Calculated properties

Crystal	System	Method	Remark	ΔG at 25 °C from the lower to the upper of the two points defining the ωB97M-V barrier [kJ mol⁻¹]
the aqueous cleavage of the Si-O bond of SiF3-OSi(NH2)3 (a cluster model of silicon oxynitride) by water (helped by H3PO4)	3 further explicit waters, etchant at 1 mol/L, associative path	B3LYP-D4/C-PCM	this method missed its lab check	29.3